1. amorphous SiO2 with 4.1 OH per nm², carrying the product of O-H* + Mo(C6H6)2 → O-Mo(C6H6)(C6H6·H)*, reaction Mo(C6H6)(C6H6·H)* + H2 → MoH(C6H6)(C6H6·H)* + H* (with that H on an atom that held the fragment, and then MoC12H14 leaves to the gas), 1.45 nm² cell, gas at 10 Pa: transition-state theory on optB88-vdW//r²SCAN+rVV10 (remark: not checked against measurements; one patch of a glass that a learned potential made; the precursor's own reaction is doubtful; the slab has a lower form; with estimated vibrations) Arrhenius activation energy for desorption of the gaseous product at 250 °C 1.52 eV, log10 of the desorption rate constant of the gaseous product in s⁻¹ at 250 °C 4.6